Simulation summary

Within MACE-MPA-0 (machine-learned potential), TaFe2Pt [I-4m2] is found to have a shear modulus (VRH average) of 75.27 GPa, a Young's modulus E in the Hill approximation of 201.8 GPa, an elastic modulus C11 of 252.9 GPa, an elastic modulus C12 of 184.0 GPa, an elastic modulus C13 of 183.6 GPa and an elastic modulus C33 of 295.0 GPa.
Within SevenNet-0 (machine-learned potential), CoRh2Se4 [Fd-3m] is found to have a shear modulus (VRH average) of 17.18 GPa, a Young's modulus E in the Hill approximation of 48.29 GPa, an elastic modulus C11 of 109.9 GPa, an elastic modulus C12 of 72.91 GPa, an elastic modulus C44 of 16.36 GPa and a highest Γ-point phonon frequency of the simulation cell of 211.2 cm-1.
PbVAsO6 [P312] was studied in SevenNet-0 (machine-learned potential), where its shear modulus (VRH average) equals 34.44 GPa, its Young's modulus E in the Hill approximation equals 92.27 GPa, its elastic modulus C11 equals 188.6 GPa, its elastic modulus C12 equals 101.8 GPa, its elastic modulus C13 equals 58.48 GPa and its elastic modulus C33 equals 106.3 GPa.
MgAgInSeS2 [Cm] was studied in r2SCAN meta-GGA, where its shear modulus (VRH average) equals 15.72 GPa, its Young's modulus E in the Hill approximation equals 43.10 GPa, its E_mix (ref. MgAgInSe3 and MgAgInS3, both Cm) equals 11.4 meV atom⁻¹, its Poisson's ratio ν_H in the Hill approximation equals 0.370, its polycrystalline P-wave velocity equals 4.212 km/s and its transverse elastic wave velocity in the polycrystal equals 1.910 km/s.